Ca₇GeN₆ (No. 60) by DFT (r2SCAN) → optical dielectric constant 5.57, ε0 − ε∞ 13.2, refr. index 2.36, linear birefringence 0.020, below-gap reflectance 0.164, electronic polarizability volume 31.4 Å³ per formula unit
Tb₃WO₆(BO₃) (No. 173) by DFT (r2SCAN) → cv at 298 K 0.309 J/g·K
Cs2Sn(NH2)6 (P-3) by r2SCAN+rVV10 → rms vibrational amplitude of cesium in the c direction at 298 K 0.191 Å, rms displacement of Cs perpendicular to c at 298 K 0.138 Å, rms vibrational amplitude of tin in the c direction at 298 K 0.122 Å, rms displacement of Sn perpendicular to c at 298 K 0.126 Å, rms vibrational amplitude of nitrogen in the c direction at 298 K 0.143 Å, rms displacement of N perpendicular to c at 298 K 0.143 Å
BaSc2S4 (Pnma) by DFT (r2SCAN) → optical dielectric constant 6.47, ε0 − ε∞ 10.3, refr. index 2.54, linear birefringence 0.112, below-gap reflectance 0.190, electronic polarizability volume 24.7 Å³ per formula unit